Task: estimate the r²SCAN result for Mg$_{2}$Rh$_{3}$Bi (P$\bar{3}$m1, No. 164) (remark: metallic, and in good metals electrons carry most of the heat).
Answer: bulk modulus divided by modulus of rigidity 2.29, speed of sound (longitudinal) 4.76 km/s, shear wave velocity 2.50 km/s, Debye-averaged speed of sound 2.80 km/s, θ$_{D}$ 330 K and minimum phonon thermal conductivity 0.86 W/(m·K)

Q: What does r²SCAN give for LaAuGa$_{2}$ (Cmcm, No. 63)?
A: The reflectance at 450 nm is 58 %, the reflectance at 550 nm is 59 %, the reflectance at 633 nm is 60 % and the reflectance at 650 nm is 60 %.